{"compound": "Hg4SSeTe2", "space_group": "I-42m, #121", "system": "-2.4% [110] uniaxial strain", "method": "GGA-PBEsol", "lowest zone-centre optic mode frequency (negative when imaginary) [cm⁻¹]": 15.76}
{"compound": "Ga2O3", "space_group": "Ia-3, #206", "system": "1.5 GPa", "method": "r²SCAN", "lowest zone-centre optic mode frequency (negative when imaginary) [cm⁻¹]": 146.1, "average electronic part of the relative permittivity": 3.903, "polarization-averaged long-wavelength refractive index": 1.976, "ne − no": 0.000, "lab value": "Ga2O3 (C2/m) at ambient pressure: electronic permittivity = 3.7 (square of refractive index), refractive index = 1.93"}